Task: estimate the LDA result for Hf2Ge [I4/mcm].
Answer: density of states N(E) averaged over approximately E<sub>F</sub> ± 0.4 eV 0.459 states/eV per atom

Q: What does r2SCAN give for MgCoGe [P4/nmm]?
A: The cell volume per atom is 15.2 Å3/atom.